DFT results

[DFT-r2SCAN] Cu substituting for Ru at the coincidence interface of RuAl(110) with Ta-terminated WC-type TaN(0001), one solute atom per 1.51 nm², matched at 6:10 surface cells, rotated by 24.7°, TaN strained by 1.6% and -0.5% (remark: not checked against measurements; an idealized interface, with no sites tried inside the TaN): energy change on moving the solute from a substitutional site in bulk RuAl to the most stable segregation site = 0.08 eV
[DFT-r2SCAN] Co substituting for Ru at the Σ7 (321)[-111] symmetric tilt grain boundary in CsCl-type RuAl, substituting for Ru 1.4 Å from the boundary plane, one solute atom per 1.00 nm² (remark: not checked against measurements): solute binding energy relative to a substitutional site in bulk RuAl, negative if bound = -0.15 eV
[DFT-PBEsol] Ni in place of Al at the RuAl(110) / 3C-SiC(111) (Si-terminated) coincidence interface, one solute atom per 1.64 nm², matched at 13:20 surface cells, rotated by 16.1°, SiC strained by 0.8% and -1.3% (remark: not checked against measurements; an idealized interface, with no sites tried inside the SiC): energy change on moving the solute from a substitutional site in bulk RuAl to the most stable segregation site = -0.83 eV
[DFT-r2SCAN] Ta on the Ru site at the coincidence interface between RuAl(110) and O-terminated α-quartz SiO2(0001), substituting for Ru 2.5 Å from the interface plane, one solute atom per 1.26 nm², matched at 10:6 surface cells, rotated by 0°, SiO2 strained by 1.1% and -1% (remark: not checked against measurements; an idealized interface, with no sites tried inside the SiO2; the partner has distorted; may not be fully relaxed; the host has moments that may be an artifact; the interface was relaxed in a higher electronic state): solute binding energy relative to a substitutional site in bulk RuAl, negative if bound = -2.50 eV